Q: What does DFT (r2SCAN) give for a sheet of VSn4S10 (C2/m) (2 layers)?
A: The magnetization M is 0.07 Bohr magnetons per atom.

Q: What does DFT (PBE) give for the (110) surface of BeFeNi2 (P4/mmm) (7.2 Å film)?
A: The magnetization M is 0.82 Bohr magnetons per atom.

Q: What does DFT (PBE) give for the (010) surface of WVO4 (Cmmm) (3.4 Å film)?
A: The magnetization M is 0.42 Bohr magnetons per atom.

Task: estimate the DFT (PBE) result for the (101) anti-ThCr2Si2-type Ce2BiO2 surface (7.7 Å thick).
Answer: magnetization M 0.25 Bohr magnetons per atom

Q: What does DFT (r2SCAN) give for the (0001) surface of Fe3Ni2 (R-3m) (8.1 Å film)?
A: The magnetization M is 2.10 Bohr magnetons per atom.

Q: What does DFT (PBE) give for orthorhombic Cu2CoO3 (Pmmn) (remark: not the ground state)?
A: The magnetization M is 0.40 Bohr magnetons per atom.

Task: estimate the DFT (PBE) result for a sheet of VPtS2Se2.
Answer: magnetization M 0.17 Bohr magnetons per atom

Task: estimate the DFT (LDA) result for a (0001) film of Ni (about 8 Å thick, with Fe for the outermost Ni).
Answer: magnetization M 1.42 Bohr magnetons per atom

Task: estimate the DFT (LDA) result for monoclinic HfVTe4 (P2/m).
Answer: magnetization M 0.21 Bohr magnetons per atom

Task: estimate the DFT (PBEsol) result for the (110) tetragonal Fe3MnPtNi surface (P4mm) (7.2 Å thick) (remark: doubtful).
Answer: magnetization M 1.47 Bohr magnetons per atom

Task: estimate the DFT (PBE) result for a 2D slab of MgFeClBr3.
Answer: magnetization M 0.67 Bohr magnetons per atom

Q: What does PBE+D3 give for monoclinic CuSiO3 (copper metasilicate) (Cm)?
A: The magnetization M is 0.14 Bohr magnetons per atom.

Q: What does DFT (r2SCAN) give for the (111) surface plane of cubic CeB6 (cerium hexaboride) (Pm-3m) (7.1 Å thick)?
A: The magnetization M is 0.13 Bohr magnetons per atom.

Q: What does DFT (PBE) give for TbN (Fm-3m)?
A: The magnetization M is 3.03 Bohr magnetons per atom.
When it is measured, the saturation moment per atom is 3.15 μB (0 K).

Task: estimate the DFT (r2SCAN) result for monoclinic MnMoO4 (manganese molybdate) (P2/c) (remark: not the ground state).
Answer: magnetization M 0.49 Bohr magnetons per atom

Q: What does revPBE give for a (111) film of Ni3Fe (about 8 Å thick)?
A: The magnetization M is 1.19 Bohr magnetons per atom.